orthorhombic Sc<sub>5</sub>TiIn<sub>6</sub> (space group Immm)
functional: HSE
calculated energy band gap: 0.00 eV

monoclinic In<sub>2</sub>Sb<sub>2</sub>SeTe<sub>5</sub> (space group Cm), neutral Te vacancy (VTe) (site 3 of 5), supercell size: 30 atoms, reference: pure elements
functional: SOGGA
remark: doubtful: it includes the strain energy of another functional's geometry
E<sub>form</sub>: 1.51 eV

Sr2Pd4GeAs3 (space group C222), La substituting for Sr, 1 in 6
functional: HSE
density of states N(E) averaged over approximately E<sub>F</sub> ± 0.4 eV: 0.404 states/eV per atom

HfNiP (space group Pnma), neutral Ni-on-P antisite, 24-atom cell
functional: r²SCAN
density of states N(E) averaged over approximately E<sub>F</sub> ± 0.4 eV: 0.495 states/eV per atom

hexagonal LaNi<sub>6</sub>Si<sub>4</sub> (space group P-6m2), In at the Si position (InSi) (9-fold site), 1-in-12 replacement
functional: HSE
energy of substitution: 1.66 eV

Bi<sub>5</sub>Sb<sub>7</sub>, (010)-oriented slab, t<sub>film</sub> ≈ 13 Å, surface ∥ parent {11-20}_hex, Sn replacing the outermost Sb
functional: GGA-PBEsol
E<sub>vac</sub> − E<sub>F</sub>: 4.12 eV

NiCuTe, (001)-oriented slab, ~12 Å thick, indexed on the ordered crystal's axes, outermost Cu replaced by Fe
functional: MS-PBEl
E<sub>vac</sub> − E<sub>F</sub>: 3.98 eV

c-titanium(IV) sulfide, Lu at the Ti position (LuTi), 1-in-16 replacement
functional: r2SCAN+D3(BJ)
energy of substitution: -0.35 eV

KRbZrCl4Br2 (space group I-4)
functional: GGA-PBEsol
E<sub>f</sub>: -1.92 eV/atom

rhombohedral Mg<sub>2</sub>Zn<sub>3</sub>S<sub>3</sub>Te<sub>2</sub> (space group R3m)
functional: HSE
E<sub>f</sub>: -1.01 eV/atom

tetragonal WNi<sub>9</sub>Sn<sub>2</sub> (space group P4/mmm), Zn at the Sn position (ZnSn), 1-in-8 replacement
functional: BEEF-vdW
density of states N(E) averaged over approximately E<sub>F</sub> ± 0.4 eV: 0.737 states/eV per atom

trigonal In<sub>3</sub>PAs<sub>2</sub> (space group P-3m1), (10-10) slab, 13.7 Å thick film
functional: MS-B86bl
density of states N(E) averaged over approximately E<sub>F</sub> ± 0.2 eV: 0.479 states/eV per atom

hexagonal ZrAuIn (space group P6<sub>3</sub>mc)
functional: DFT-LDA
density of states N(E) averaged over approximately E<sub>F</sub> ± 0.2 eV: 0.304 states/eV per atom

21R-silicon carbide, Pd at the Si position (PdSi) (site 7 of 7), doped with 4.76% palladium
functional: r²SCAN
remark: doubtful
calculated HOMO-LUMO energy gap ΔE<sub>HL</sub>: 0.120 eV

L10 AuCu (space group P4/mmm), Mn at the Cu position (MnCu), 1-in-16 replacement
functional: LDA+SOC
density of states N(E) averaged over approximately E<sub>F</sub> ± 0.4 eV: 0.322 states/eV per atom
net magnetic moment of the simulation cell (spin only): 4.197 μB
maximum local spin moment: 3.694 μB
maximum on-site orbital magnetic moment (absolute value): 0.008 μB

monoclinic In<sub>5</sub>N<sub>2</sub>AsSb<sub>2</sub> (space group Cm), (010) slab, 6.0 Å thick film
functional: r²SCAN
avg. NN distance r<sub>NN</sub>: 2.319 Å
slab thickness between the outermost nuclei: 5.149 Å
shortest interatomic distance d<sub>min</sub>: 2.078 Å

monoclinic Ba<sub>2</sub>CN<sub>2</sub>I<sub>2</sub> (space group C2/m), (010) slab, 11.9 Å thick film
functional: HSE
remark: doubtful: the cells may differ in a second way, such as a distortion that only some of them made, so their differences needn't come from the stated change
IP: 5.63 eV

Ga3Al2P5 (space group C2)
functional: r²SCAN
volume per atom: 20.4 Å³ per atom

rhombohedral Ca<sub>2</sub>Pt<sub>3</sub>Zn (space group R-3m), neutral N in an interstitial position (N<sub>i</sub>), supercell size: 24 atoms
functional: vdW-DF-cx
density of states N(E) averaged over approximately E<sub>F</sub> ± 0.4 eV: 0.355 states/eV per atom

monoclinic CaHgO<sub>2</sub> (space group C2/m)
functional: r²SCAN
G<sub>VRH</sub>: 16.92 GPa
Hill-averaged Young's modulus: 47.29 GPa
ν (Hill average): 0.398
speed of sound (longitudinal, polycrystalline): 3.893 km s⁻¹
isotropic aggregate V<sub>S</sub>: 1.605 km s⁻¹
elastic Debye temperature θ<sub>D</sub>: 209.4 K

monoclinic Ni<sub>3</sub>Se<sub>4</sub>O<sub>10</sub>Cl<sub>2</sub> (space group C2/m)
functional: GGA-PBEsol
remark: not the ground state
maximum local spin moment: 1.547 μB

monoclinic Zr<sub>2</sub>S<sub>3</sub> (space group C2/m), neutral S vacancy (VS) (site 2 of 2), supercell size: 30 atoms
functional: r²SCAN
mean outward displacement of first-shell atoms from the defect site: 0.111 Å
maximum atomic displacement in the host lattice: 0.186 Å

orthorhombic Ta<sub>2</sub>VNi<sub>6</sub>Zn<sub>3</sub> (space group Cmmm)
functional: r²SCAN
theoretical density: 10.72 g/cc
avg. NN distance r<sub>NN</sub>: 2.518 Å
lattice parameter a: 3.782 Å
lattice parameter b: 11.36 Å
lattice constant c: 6.934 Å
avg. distance from V to its 12 NNs: 2.625 Å

monoclinic PdP<sub>2</sub>S<sub>6</sub> (space group C2)
functional: rev-vdW-DF2
m<sub>h</sub>* (harmonic average over directions): 0.940 m_0

orthorhombic HfVMo<sub>14</sub> (space group Cmmm), neutral Mo vacancy (Vac<sub>Mo</sub>) (site 6 of 6), supercell size: 32 atoms
functional: HSE
density of states N(E) averaged over approximately E<sub>F</sub> ± 0.4 eV: 0.492 states/eV per atom

tetragonal SrPdSi<sub>3</sub> (space group I4mm)
functional: PET-OMAD-S (machine-learned potential)
G<sub>VRH</sub>: 43.06 GPa
Hill-averaged Young's modulus: 111.4 GPa
elastic tensor component C<sub>11</sub>: 129.8 GPa
elastic tensor component C<sub>12</sub>: 73.18 GPa
elastic tensor component C<sub>13</sub>: 64.27 GPa
elastic tensor component C<sub>33</sub>: 143.6 GPa

CaZnO2 (space group P3121), (10-10) surface, 6.3 Å film
functional: HSE
calculated energy band gap: 3.66 eV

monoclinic Sc<sub>2</sub>Sb<sub>2</sub>Se<sub>3</sub>Te<sub>3</sub> (space group Cm)
functional: HSEsol+SOC
calculated smallest direct gap: 0.740 eV

trigonal Pb<sub>5</sub>CdSe<sub>3</sub>Te<sub>3</sub> (space group P3m1), neutral Se antisite on the Te site (SeTe) (site 1 of 3), supercell size: 36 atoms
functional: GGA-PBEsol
calculated width of the largest electronic gap close to E<sub>F</sub>: 0.448 eV
calculated HOMO-LUMO energy gap ΔE<sub>HL</sub>: 0.448 eV

monoclinic Sr<sub>2</sub>UCu<sub>2</sub>S<sub>5</sub> (space group C2/m), (010) slab, 7.8 Å thick film
functional: GGA-PBEsol
magnetic moment per atom: 0.20 μ_B/atom

Mn4AlSnC2 (space group P-6m2)
functional: SevenNet-0 (machine-learned potential)
remark: not the ground state
elastic tensor component C<sub>44</sub>: 31.49 GPa
ν (Hill average): 0.412
speed of sound (longitudinal, polycrystalline): 5.844 km s⁻¹
isotropic aggregate V<sub>S</sub>: 2.264 km s⁻¹
elastic Debye temperature θ<sub>D</sub>: 334.9 K

Sc6RuBi2 (space group P-62m), neutral Bi vacancy, 27-atom cell
functional: r²SCAN
density of states N(E) averaged over approximately E<sub>F</sub> ± 0.4 eV: 0.951 states/eV per atom